r2SCAN meta-GGA run on ordered Sr0.5Ca0.5AlSiN3 (P1) finished: net magnetic moment μ = 0.00 μB per atom
r2SCAN meta-GGA run on HgAg2GeTe4 (I-4) finished: r2SCAN λep at a hole doping of 0.1 h⁺/atom = 0.40, Allen–Dynes log-average phonon frequency (0.1 holes/atom, r2SCAN) = 5.6 meV, Tc (anisotropic, r2SCAN, 0.1 holes/atom) = 0.2 K, SC transition temperature (r2SCAN, hole-doped, 0.1 h⁺/atom) = 0.2 K
Meep, on r2SCAN+rVV10 run on TiHgS2 (R-3m), gap: HSE06, wavelength: 288, period: 100, width: 30, height: 150 finished: wire-grid polarizer extinction ratio at 288 nm = 30.1 dB, 288 nm transmittance as a wire-grid polarizer = 53 %
r2SCAN meta-GGA run on ordered ZnTe0.5Se0.5 (R3m), (01-18) surface plane finished: surface energy = 0.33 J/m²
derived from HSE06, and from the Bethe-Salpeter equation (on r2SCAN's bands, from G0W0's gap), with any spin-orbit correction run on Ta6Ca4O19 (I23) finished: lowest bright exciton energy (incl. any SOC shift) = 4.44 eV
r2SCAN with independent particles and HSE06's gap run on Na5AsS4Br2 (Amm2) finished: Abbe's number = 20.8, spread of the absorption onset energy E_onset between polarisations = 0.26 eV, ion-clamped dielectric constant within the independent-particle approximation (IPA) = 3.48, maximum theoretical power conversion efficiency (PCE) of a solar absorber layer 500 nm thick = 0.6 %, optical absorption coefficient α at 589 nm = 0.00 per μm
PBE0 run on TaPbF7 (P21/m) finished: computed band gap Eg = 7.75 eV
r2SCAN meta-GGA run on ZnHg2O3 (Cmc21) finished: K0 = 109 GPa